Q: What does r²SCAN+rVV10 give for CdIn<sub>5</sub>O<sub>8</sub> (space group F-43m, cubic)?
A: The net spin moment is 0.00 μB/atom.

Q: What does DFT-r2SCAN give for Na<sub>2</sub>BeSe<sub>2</sub> (space group P-4m2, tetragonal)?
A: The bulk modulus B<sub>0</sub> is 45 GPa.

Q: What does r²SCAN+rVV10 give for Rb<sub>2</sub>Tl<sub>2</sub>HgMn<sub>5</sub>Te<sub>8</sub> (space group Pccm, orthorhombic)?
A: The average volume per atom is 32.0 Å³/atom.

Q: What does linear response in r²SCAN give for CaC7 (space group Cmmm) (spin-orbit: if heavy)?
A: The electron-phonon mass enhancement parameter λ is 1.04.

Q: What does strained cells' stresses (r²SCAN+rVV10) give for KNaAl<sub>2</sub>Sb<sub>8</sub> (space group P2<sub>1</sub>/m, monoclinic)?
A: The AMSET input longitudinal modulus is 49 GPa.

Task: estimate the DFT-r2SCAN result for Os<sub>4</sub>AlSi<sub>3</sub> (space group R3, rhombohedral).
Answer: heat of formation -0.39 eV per atom

Task: estimate the r²SCAN+U result for FePt<sub>2</sub>SbO<sub>8</sub> (space group P2, monoclinic).
Answer: shear modulus 99 GPa and Young's modulus (Y) 258 GPa

Q: What does r²SCAN+rVV10 give for In<sub>4</sub>PH<sub>4</sub>I<sub>5</sub> (space group P2, monoclinic)?
A: The average volume per atom is 28.1 Å³/atom.